DFT results

Compound & System & Theory & Remark & log10 of the pseudo-first-order rate constant (s⁻¹) for reaction of a free site with the gas at 1 Torr and 300 °C & log10 of the pseudo-first-order rate constant (s⁻¹) for reaction of a free site with the gas at 1 Torr and 400 °C & log10 of the rate constant (s⁻¹) for reaction from the adsorbed state at 100 °C & log10 of the rate constant (s⁻¹) for reaction from the adsorbed state at 200 °C & log10 of the rate constant (s⁻¹) for reaction from the adsorbed state at 300 °C & log10 of the rate constant (s⁻¹) for reaction from the adsorbed state at 400 °C \\
\hline
low-cristobalite SiO$_{2}$(101) carrying 4.9 single (Q³) SiOH groups per 100 Å² & reaction Mg-O-H* + GaMe3 → Mg-O-GaMe2* + CH4 (next cycle's ligand exchange; following O-H* + MgCp2 → O-Mg(C5H5)* + CpH and then O-Mg(C5H5)* + H2O → O-Mg(OH)* + CpH; the grafted Mg is bonded to two O and one OH of the surface), 1.63 nm² cell & transition-state theory on HSE06-D3(BJ)//r²SCAN+rVV10 & r2SCAN+rVV10 missed its lab check on barriers; a higher saddle may lie on the way; the starting surface has a lower form & -0.5 & -0.4 & -4.5 & -0.9 & 1.4 & 3.1 \\